At the r2SCAN level, Rb2Be2BrCl5 (space group Cm) shows an ε$_∞$ (isotropic average) of 2.479 and a zero-frequency electronic refractive index (directional average) of 1.575.